First-principles data

According to PBEsol+D3(BJ), ordered Ga0.5Al0.5P in R3m, rhombohedral has a ΔE (vs. P-4m2 phase) of -0.92 meV/atom.